C6NbSi2VW2 (Cm); PET-OMAD-S (machine-learned potential); shear modulus (Hill average) 55.69 GPa; Young's modulus (Hill average) 153.9 GPa; highest zone-centre vibration of the computed cell 792.1 cm⁻¹; Poisson's ratio (Hill average) 0.382; longitudinal speed of sound in a polycrystal 6.238 km/s; transverse speed of sound in a polycrystal 2.727 km/s
Zr6MnIn2 (P-62m), neutral In-on-Zr antisite (14-fold site), 27-atom cell; r²SCAN; density of states within about 0.4 eV of the Fermi level 0.986 states/eV per atom
Ag3As2CsRb2 (R-3m); TM; volume 29.4 Å³/atom
BeS2Zn (100) (Pna21), 15.5 Å thin film; r²SCAN; ionization energy 6.46 eV